Formula	Space group	Method	Remark	V<sub>2</sub>Se–V<sub>2</sub>Te mixing energy (P4/nmm endmembers as reference) [meV per atom]
ordered V<sub>2</sub>Te<sub>0.25</sub>Se<sub>0.75</sub>	I4mm	HSEsol	doubtful: it includes the strain energy of another functional's geometry	4.229